First-principles data

We ran r2SCAN on HSE06 geometries on the silicon-silicon pair (SiAs–SiAs) in zinc-blende gallium monoarsenide (charge -1, spin 1/2, about C2v symmetry, nucleus: As with 4 Ga at 2.45 to 2.49 Å, 4.01 Å from the atom with the most spin, mean of 2 alike) (remark: probably depends on the cell's size; the isotropic part lacks core polarization; in a test radical the isotropic part was over 25% off the all-electron value) and found that its Fermi contact hyperfine constant of ⁷⁵As is 25.0 MHz and its b(⁷⁵As) (anisotropic hf term, A∥ = a + 2b) is 18.0 MHz.